With r²SCAN+rVV10, we obtain for AlN with dual cation substitution by Ga (12.5%) and Lu (12.5%) in the layered-hexagonal (h-BN-type) phase, layers held planar (zero pressure, one Al36Ga6Lu6N48 SQS) an effective number of nearest neighbors of N of 4.4 and a mean bond length at N sites of 1.980 Å.
With r²SCAN+rVV10, we obtain for ZB GaN containing 4.17% strontium and 4.17% hafnium (cation basis) (zero pressure, one Ga44Sr2Hf2N48 SQS) an effective number of nearest neighbors of N of 3.9 and a mean bond length at N sites of 1.957 Å.
With r²SCAN+rVV10, we obtain for ZB GaN containing 8.33% beryllium and 8.33% germanium (cation basis) (zero pressure, one Ga40Be4Ge4N48 SQS) an effective number of nearest neighbors of N of 3.9 and a mean bond length at N sites of 1.920 Å.
Calculations on zinc blende AlN with Sr on 16.7% of the cation sites and Hf on 16.7% of the cation sites (stress-free, one quasi-random Al32Sr8Hf8N48 cell) with r²SCAN+rVV10 yield an effective number of nearest neighbors of N of 3.3 and a mean bond length at N sites of 1.945 Å.
With r²SCAN+rVV10, we obtain for GaN with dual cation substitution by Mg (12.5%) and Mo (4.17%) in the layered-hexagonal (h-BN-type) phase, layers held planar (zero pressure, one Ga40Mg6Mo2N48 SQS) an effective number of nearest neighbors of N of 3.7 and a mean bond length at N sites of 1.962 Å.
Calculations on ZB GaN containing 16.7% beryllium and 16.7% zirconium (cation basis) (zero pressure, one Ga32Be8Zr8N48 SQS) with r²SCAN+rVV10 yield an effective number of nearest neighbors of N of 3.9 and a mean bond length at N sites of 1.940 Å.
Calculations on AlN with dual cation substitution by Ca (16.7%) and Ge (16.7%) in the layered-hexagonal (h-BN-type) phase, layers held planar (zero pressure, one Al32Ca8Ge8N48 SQS) with r²SCAN+rVV10 yield an effective number of nearest neighbors of N of 4.0 and a mean bond length at N sites of 1.970 Å.